## α-cristobalite SiO2(101) with 4.9 Q³ silanols/nm², C atom (in a molecule with no bond to the surface; bonded to 3 H and N; one of 4 alike) of intact adsorbed Mo(NtBu)2(NMe2)2, adsorbate coverage of 0.61 per nm²
r2SCAN+rVV10 results
smallest bonded C–H distance: 1.09 Å
length of the longest carbon–hydrogen bond: 1.10 Å
C-N bond distance: 1.46 Å
vertical offset Δz from the highest non-H atom of the pre-adsorption surface: 2.3 Å

## o-hafnium oxide in Pca21, carbon dopant on an oxygen site complexed with a magnesium dopant on a hafnium site, charge +1, at a 3-fold site of O, C1 symmetry, local vibrational mode: the highest of 2
r2SCAN meta-GGA results
mode kinetic energy fraction on the defect C: 0.69
fraction of the mode's kinetic energy on one O atom 1.40 Å from the defect C atom: 0.22
fraction of the mode's kinetic energy on one O atom 1.42 Å from the defect C atom: 0.07